Calculated properties

BeSnS2 (space group P3m1), keeping the BeZnS2 lattice by LDA (remark: doubtful) => average Fermi velocity 4.767 10⁵ m/s